Calculated properties

When the reaction O-H* + Ta(NMe2)5 → O-Ta(NMe2)4* + HNMe2 (Ta(NMe2)5 = pentakis(dimethylamido)tantalum) on amorphous Al2O3 film surface with an areal OH density of 7.2/nm² (1.11 nm² supercell) is calculated with r2SCAN+rVV10 (remark: this method missed its lab check on barriers; one patch of a glass that a learned potential made; other bonds change too; the slab has a lower form), the transition-state energy referenced to the reactants at infinite separation is -1.25 eV. When BI_ads → B_ads + I_ads on the (110) surface of molybdenum is calculated with harmonic transition-state theory on r2SCAN+rVV10//rev-vdW-DF2 (remark: the same calculation in rev-vdW-DF2 missed its lab check on barriers; no saddle was found on the path), the log10 kb (s⁻¹ per site, unit coverages) at 300 °C is 3.8.